Computed values

| Formula | Symmetry | Case | experiment | Functional | Remark | Vacuum work function [eV] |
|---|---|---|---|---|---|---|
| (100) monoclinic WP2 surface | - | 14.9 Å film | - | PBE | - | 4.64 |
| (110) Hf2MgN3I surface | P4/mmm | 11.2 Å film | - | PBE | - | 4.79 |
| Pt2NiCd | C2/m | (010) surface, 4.1 Å film | - | r2SCAN | - | 4.72 |
| (110) RuMo surface | Pm-3m | 6.6 Å film | - | PBEsol | - | 4.74 |
| (001) C11b CuHf2 surface | - | 11.2 Å film | - | r2SCAN | - | 3.84 |
| (11-20) Nb2CO surface | P-6m2 | 4.5 Å film | - | PBE | - | 3.67 |
| PdAuSn8 | C222 | (010) surface, 11.6 Å film | - | PBEsol | - | 4.10 |
| (110) Al4Ni3Pt surface | P4/mmm | 10.2 Å film | - | WC | - | 4.70 |
| (100) AgPdRb2F6 surface | I4/mmm | 6.1 Å film | - | r2SCAN | - | 5.46 |
| ReMo3S5Te3 | Cm | 2D slab, 1 layer | - | PBE+D3(BJ) | doubtful | 4.74 |
| CoTi | - | (110) film, about 8 Å thick | - | revPBE | - | 3.98 |
| MnO | - | slab cut parallel to the (001) plane, about 11 Å thick, with Fe for the outermost Mn | - | PBEsol | - | 3.57 |
| (10-10) NbTa2N3 surface | P-62m | 9.0 Å film | - | PBE | - | 4.73 |
| (101) θ-CuAl2 surface | I4/mcm | 7.5 Å film | - | PBEsol | - | 4.50 |
| (11-20) Mo2N surface | R-3m | 4.4 Å film | Mo2N (phase not stated): work function = 5.33 eV | LDA | - | 4.34 |
| 2H-LaBr2 | P6_3/mmc | 2D slab, 1 layer | - | r2SCAN+D3(BJ) | - | 4.10 |
| (11-20) Ni3Ir surface | R-3m | 7.8 Å film | - | PBE | - | 4.59 |
| ZrInCN | - | slab cut parallel to the (110) plane, about 9 Å thick (on the ordered crystal's own axes), with Ga for the outermost In | - | PBE | - | 3.91 |
| (010) Ta2AsP surface | Imm2 | 5.1 Å film | - | r2SCAN | - | 4.61 |
| PtPd | I41/amd | (110) surface, 8.4 Å film | - | PBE | - | 5.15 |
| (110) AlNiRuTa surface | P4mm | 8.6 Å film | - | PBEsol | - | 4.51 |
| TiRu2Al | P4/mmm | (110) surface, 4.3 Å film | - | PBEsol | - | 4.65 |
| ZrRu | - | slab cut parallel to the (110) plane, about 11 Å thick | - | PBEsol | - | 4.24 |
| (10-10) MoVN2 surface | P-3m1 | 4.8 Å film | - | r2SCAN | - | 4.55 |
| (001) Zr2HfN3 surface | I4/mmm | 20.6 Å film | - | r2SCAN | - | 1.95 |
| L12 MnNi3 | Pm-3m | (111) surface, 4.0 Å film | - | PBEsol | - | 4.88 |
| Al3La | - | slab cut parallel to the (0001) plane, about 9 Å thick, with Au for the outermost Al | - | PBEsol | - | 3.61 |
| RuNiGe2 | P21 | (001) surface, 4.7 Å film | - | PBEsol | - | 4.79 |
| VBiC2 | P6_3mc | 2D slab, 3 layers | - | optB86b-vdW | doubtful | 5.85 |
| (001) SnMnCu2 surface | Cmcm | 4.3 Å film | - | WC | - | 4.34 |
| VO2(R) | - | (100)-oriented surface, 4.6 Å film | VO2 (P21/c): work function = 4.81 eV | r2SCAN | doubtful | 5.49 |
| (001) Sn2In2Au surface | C2/m | 6.4 Å film | - | PBE | - | 4.10 |